Computed values

HSE06 with spin–orbit coupling predicts that Sr2GaGeN (P21/m) has a undoped carriers of each sign (300 K) of 1.3e+15 per cm³, a undoped carriers of each sign (600 K) of 4.9e+17 per cm³ and a undoped carriers of each sign (900 K) of 4.7e+18 per cm³.
r2SCAN with spin–orbit coupling gives CuMg2GaSe4 (I-42m) a undoped carriers of each sign (900 K) of 1.3e+16 per cm³.
HSE06 with spin–orbit coupling predicts that CdAlSbSe (R3m) has a undoped carriers of each sign (600 K) of 3.2e+14 per cm³ and a undoped carriers of each sign (900 K) of 2.1e+16 per cm³.
HSE06 with spin–orbit coupling gives AuP (Imma, No. 74) a undoped carriers of each sign (900 K) of 7.6e+16 per cm³.
r2SCAN with spin–orbit coupling gives NbCu$_{3}$Se$_{2}$S$_{2}$ (Cmm2, No. 35) a undoped carriers of each sign (900 K) of 1.3e+16 per cm³.
r2SCAN with spin–orbit coupling gives In$_{2}$Ba$_{3}$O$_{5}$Te (P4/mmm, No. 123) (remark: The undoped crystal's own electrons and holes change the coefficient by 10 μV/K or more up to 10¹⁹ per cm³ at 300 K, up to 10²⁰ at 600 K and up to 10²⁰ at 900 K, and the second set's often at heavier doping and lower temperature too. Those values, of which some even have their sign reversed, hang on the gap, and on giving electrons and holes the same relaxation time. r2SCAN usually makes a gap too narrow. HSE06 gives these bands a gap of 0.42 eV) a undoped carriers of each sign (300 K) of 3.9e+18 per cm³, a undoped carriers of each sign (600 K) of 1.4e+19 per cm³ and a undoped carriers of each sign (900 K) of 3e+19 per cm³.
r2SCAN with spin–orbit coupling predicts that AuAlTe2 (Ibam) has a undoped carriers of each sign (600 K) of 7.6e+14 per cm³ and a undoped carriers of each sign (900 K) of 4.3e+16 per cm³.
r2SCAN with spin–orbit coupling predicts that Ba4P2O (Cmce) (remark: The undoped crystal's own electrons and holes change the coefficient by 10 μV/K or more up to 10¹⁸ per cm³ at 900 K, and the second set's often at heavier doping and lower temperature too. Those values hang on the gap, and on giving electrons and holes the same relaxation time. r2SCAN usually makes a gap too narrow. HSE06 gives these bands a gap of 1.58 eV) has a undoped carriers of each sign (900 K) of 7.8e+16 per cm³.